Calculated properties

With r²SCAN+rVV10, we obtain for the Cu(001)/NbN(110) interface an interfacial spacing d of 1.98 angstrom.